Calculated properties

Within PBEsol on HSE06 geometries, a complex of S on a lattice site and a Ni interstitial defect (S_Si–Ni_i) in elemental silicon (Si) (charge +1, spin 1/2, about C1 symmetry, nucleus: Si with 4 Si at 2.34 to 2.35 Å, 5.23 Å from the atom with the most spin) (remark: the isotropic part lacks core polarization) is found to have an isotropic ²⁹Si hyperfine coupling a of -11.8 MHz and an axial ²⁹Si hyperfine coupling b (A∥ = a + 2b) of -0.86 MHz.
An Ag substitutional on Si (Ag_Si) in zinc blende carborundum (3C polytype, charge -1, spin 1, about C3v symmetry, nucleus: Si with 4 C at 1.82 to 1.89 Å, 1.82 Å from the atom with the most spin, mean of 3 alike) was studied in HSE06 (remark: the isotropic part lacks core polarization), where its isotropic ²⁹Si hyperfine coupling a equals 10.1 MHz and its axial ²⁹Si hyperfine coupling b (A∥ = a + 2b) equals 0.18 MHz.